Crystal; Symmetry; System; Method; Remark; Surface energy [J/m²]
BaCu2Al; Pmmn; (010) surface, 10.4 Å film; DFT-HSE06; doubtful: it includes the strain energy of another functional's geometry; 0.80
La3BiS2(11-20) surface; P-3m1; thickness t = 4.3 Å; vdW-DF-C09; doubtful: it includes the strain energy of another functional's geometry; 1.12
PtGaSi; P4/nmm; (101) surface, 10.1 Å film; DFT-HSE06; doubtful: it includes the strain energy of another functional's geometry; 1.03
NiPtBi2(11-20) surface; P-3m1; thickness t = 10.7 Å; DFT-r2SCAN; -; 0.75
SrMg2Rh2(100) surface; P4/mbm; thickness t = 11.6 Å; PET-MAD-S 1.6 (machine-learned potential); -; 1.29
MgNbPt2(110) surface; P4/mmm; thickness t = 10.1 Å; r²SCAN+SOC; doubtful: it includes the strain energy of another functional's geometry; 2.05
Sr5N2S2(100) surface; C2/m; thickness t = 11.3 Å; DFT-r2SCAN; -; 0.45
MgPb2SSe2; P3m1; (11-20) surface, 8.2 Å film; SCAN+rVV10; doubtful: it includes the strain energy of another functional's geometry; 0.40
hafnium diantimonide(101) surface; I4/mcm; thickness t = 11.3 Å; DFT-r2SCAN; -; 1.02
Ag4Al5(100) surface; I4/mmm; thickness t = 17.1 Å; PET-OMat-S (machine-learned potential); -; 0.77
PbF3; Fm-3m; (001) surface, 9.0 Å film; DFT-HSE06; -; 0.16
Ni2CuIn2(11-20) surface; P3m1; thickness t = 8.4 Å; DFT (LDA); doubtful: it includes the strain energy of another functional's geometry; 1.34
NbSiC2(100) surface; Pmn21; thickness t = 6.3 Å; PET-OMat-S (machine-learned potential); -; 1.90
terbium dodecaboride(001) surface; Fm-3m; thickness t = 7.4 Å; PBEsol+SOC; -; 3.97
Y2Pt6Si(0001) surface; R-3m; thickness t = 11.5 Å; DFT-r2SCAN; -; 1.01
β-platinum dioxide(100) surface; Pnnm; thickness t = 11.2 Å; DFT (LDA); doubtful: it includes the strain energy of another functional's geometry; 2.15